crystal & case & functional & remark & result \\
\hline
Ga_As near the Al$_2$O$_3$/In$_{0.5}$Ga$_{0.5}$As(001) heterointerface on the cation-terminated face & 4.7 Å into the In0.5Ga0.5As from interface 2, the lower cation-terminated (001) face of In0.5Ga0.5As against Al2O3, at a site bonded to 2 Ga + 2 In & r²SCAN & one site in one model; one charge is only metastable; not converged with the cell's size; the same calculation in HSE06 missed its lab check & trap energy E$_T$ − E$_V$ for the +2/+1 transition, with respect to the In$_{0.5}$Ga$_{0.5}$As valence band -0.43 eV; trap energy E$_T$ − E$_V$ for the +1/0 transition, with respect to the In$_{0.5}$Ga$_{0.5}$As valence band -0.20 eV \\
In vacancy near the pseudomorphic In$_{0.5}$Ga$_{0.5}$As/InP(001) interface & 0.8 Å into the InP from interface 1, at a site bonded to 2 As + 2 P & HISS & one site in one model; the same calculation in HSE06 missed its lab check & trap energy E$_T$ − E$_V$ for the -2/-3 transition, with respect to the In$_{0.5}$Ga$_{0.5}$As valence band 0.78 eV \\